Calculated properties

| crystal | symmetry | theory | remark | enthalpy of formation [eV atom⁻¹] |
|---|---|---|---|---|
| SrAu2Sn2 | I4/mmm | optPBE-vdW | - | -0.53 |
| In3Ge | I4/mmm | r²SCAN | - | 0.17 |
| Cs2Na2CdP2 | R-3m | PBEsol+D3(BJ) | doubtful: it includes the strain energy of another functional's geometry | -0.26 |
| LaScSb | I4/mmm | vdW-DF-cx | - | -0.90 |
| ordered GaTeBr0.5I0.5 | Cm | r²SCAN | doubtful: it includes the strain energy of another functional's geometry | -0.65 |
| FeAu | P4/nmm | r²SCAN | - | 0.04 |
| Ag3SbO4 | R3c | GGA-PBEsol | - | -0.51 |
| Cd2ZnSSe2 | P3m1 | r²SCAN | - | -0.80 |
| Y3Sc3PtSi2 | P-62m | LDA | doubtful: it includes the strain energy of another functional's geometry | -0.78 |
| Nb5Fe | Cmmm | MACE-MPA-0 (machine-learned potential) | - | 0.00 |
| Mg6SiAl | P4/mmm | r²SCAN | - | 0.02 |
| CdPt5As | P4/mmm | r²SCAN | - | -0.30 |